| compound | case | method | remark | transition level above valence band of bixbyite In2O3 (+3/+2) [eV] | transition level above valence band of bixbyite In2O3 (+2/0) [eV] | transition level above valence band of bixbyite In2O3 (0/-1) [eV] |
|---|---|---|---|---|---|---|
| an O vacancy with added N near the interface of amorphous Al2O3 on bixbyite In2O3(001) | 4.7 Å into the bixbyite In2O3 from interface 1 | HSE | one site in one model; this method missed its lab check | 1.36 | 1.60 | 1.88 |